Calculations on the (01-12) surface of NaSc2PS2 (P-3m1) with r2SCAN+rVV10 yield an ionization energy of 4.67 eV.
With r2SCAN+rVV10, we obtain for As2 In1 K2 Rb1 (Ibam, no. 72) a density of 3.42 g/cm³, an energy above competing phases of 26 meV/atom and a cohesive energy of 2.49 eV/atom.
Calculations on PbSnGeTe3 (P3m1) with r2SCAN+rVV10 yield a density of 7.00 g/cm³ and a cohesive energy of 3.27 eV/atom.
With Boltzmann transport at a constant relaxation time (r2SCAN's bands fitted to HSE06's, with spin-orbit coupling), we obtain for Cs4AuCl3 (Im-3m) (temperature: 600, bands: hse06, doping: 21) a Seebeck coefficient with 10²¹ holes per cm³ at 600 K from the bands alone of 69 μV/K, a conductivity mass with 10²¹ holes per cm³ at 600 K of 1.39 mₑ, a complexity factor with 10²¹ holes per cm³ at 600 K of 0.8, a peak power factor with holes at 600 K for 10 fs of 8.7 μW/(cm K²), a peak power factor with holes at 600 K for 10 fs along the best axis of 8.7 μW/(cm K²) and a ratio of the best axis's peak power factor with holes at 600 K to the worst axis's at that doping of 1.0.
With DFT (r2SCAN), we obtain for Li2Rh (P6/mmm) a density of 4.88 g/cm³, an energy above competing phases of 25 meV/atom, a cohesive energy of 3.00 eV/atom and a states at Fermi level of 0.28 per eV per atom.
With Boltzmann equation in r2SCAN, we obtain for BeSnN2 (Pna21) (temperature: 300) a mean lattice thermal conductivity in r2SCAN at 300 K of 20.2 W/(m K), a lattice thermal conductivity in its worst direction at 300 K by the Boltzmann equation in r2SCAN of 17.42 W/(m K), a ratio of the best direction's lattice thermal conductivity to the worst's at 300 K by the Boltzmann equation in r2SCAN of 1.25, a mean width of the phonons, as a share of their frequency, at 300 K by the Boltzmann equation in r2SCAN of 0.56 % and a share of the lattice thermal conductivity that is tunnelling between modes at 300 K by the Boltzmann equation in r2SCAN of 0.91 %.
With DFT (r2SCAN), we obtain for Al1 B6 Nb2 (P6/mmm, no. 191) a phonon-limited resistivity at 300 K along the best direction in r2SCAN of 15.23 μΩ cm, a ratio of the highest to the lowest resistivity by direction in r2SCAN of 1.49, a phonon-limited resistivity at 77 K by Ziman's formula in r2SCAN of 1.32 μΩ cm, a rise of the phonon-limited resistivity with temperature at 300 K in r2SCAN of 0.455 % per K, a Drude lifetime of the electrons at 300 K in r2SCAN of 8.8 fs and a plasma energy in r2SCAN of 5.70 eV.
With r2SCAN's bands with HSE06's correction to the gap (with spin-orbit coupling), we obtain for Cu3TaTe2Se2 (F-43m) (temperature: 900, doping: 19) a computed band gap with spin-orbit coupling, negative for an overlap of 2.02 eV.